Simulation summary

Q: What does r2SCAN+rVV10 give for AlZnSbTe (#9)?
A: The net spin moment is 0.00 μB/atom.